Calculated properties

compound & space group & method & result \\
\hline
TaFe$_2$B$_2$ (1 1 0) surface & I4/mmm & r²SCAN & specific surface energy 2.95 J/m2 \\
Ta$_7$Mo$_5$ & P4/mmm & r²SCAN & ΔE$_f$ -0.18 eV per atom \\
ZrMoO4 & P2/c & r²SCAN & ρ 5.80 g/cc; formation energy ΔE$_{cp}$ relative to the most competing phases 143 meV per atom; E$_{coh}$ per atom 6.56 eV per atom \\
Ti$_2$VMo$_2$ & R-3m & GGA-PBEsol & G 52 GPa; Young's modulus of elasticity 142 GPa \\